[DFT-r2SCAN] Y₃ScAl₂N₆ [C2/m, #12]: transverse speed of sound in a polycrystal = 4.533 km/s, elastic Debye temperature = 647.4 K
[PET-OMat-S (machine-learned potential)] Co2NiPt2 [Amm2]: transverse speed of sound in a polycrystal = 2.494 km/s, elastic Debye temperature = 352.5 K
[DFT-PBEsol] Ti4CrN5 [I4/mmm] (remark: not the ground state): transverse speed of sound in a polycrystal = 5.727 km/s, elastic Debye temperature = 904.3 K
[DFT-r2SCAN] In₂Al₂GaP₃S₃ [Pmm2, #25]: transverse speed of sound in a polycrystal = 2.765 km/s, elastic Debye temperature = 321.5 K
[DFT-r2SCAN] LiMgLa2Au4Zn4 [C2/m]: transverse speed of sound in a polycrystal = 1.221 km/s, elastic Debye temperature = 151.6 K
[MACE-MPA-0 (machine-learned potential)] Pd₆AgAlGa [Fmm2, #42]: transverse speed of sound in a polycrystal = 2.041 km/s, elastic Debye temperature = 275.4 K
[DFT-r2SCAN] MgCd₃Sc₆Ag₂ [I4mm, #107]: transverse speed of sound in a polycrystal = 2.627 km/s, elastic Debye temperature = 314.0 K
[PET-OMat-S (machine-learned potential)] Ba2SnSiGe2 [Pc]: transverse speed of sound in a polycrystal = 2.091 km/s, elastic Debye temperature = 222.4 K
[DFT-r2SCAN] Sn₂GeSi₂ [C2/m, #12]: transverse speed of sound in a polycrystal = 3.041 km/s, elastic Debye temperature = 338.2 K
[DFT-PBEsol] SnSi₃Se₈ [C2, #5]: transverse speed of sound in a polycrystal = 1.691 km/s, elastic Debye temperature = 186.4 K
[DFT-PBEsol] Ga2AlNP2 [I-4m2]: transverse speed of sound in a polycrystal = 3.763 km/s, elastic Debye temperature = 485.6 K
[DFT-PBEsol] SnSiO4 [I41md]: transverse speed of sound in a polycrystal = 4.054 km/s, elastic Debye temperature = 625.5 K
[DFT-r2SCAN] LaY₂BiTe₂ [C2/m, #12]: transverse speed of sound in a polycrystal = 2.087 km/s, elastic Debye temperature = 218.8 K
[EAM (force field)] Ni6Co5Pt [Pm]: transverse speed of sound in a polycrystal = 2.585 km/s, elastic Debye temperature = 385.6 K
[PET-OMat-S (machine-learned potential)] Cr₄AgZnTe₅Se₃ [Cm, #8]: transverse speed of sound in a polycrystal = 1.802 km/s, elastic Debye temperature = 206.7 K
[DFT-r2SCAN] HfSc₂Ru₂Ga [I4/mmm, #139]: transverse speed of sound in a polycrystal = 2.881 km/s, elastic Debye temperature = 370.2 K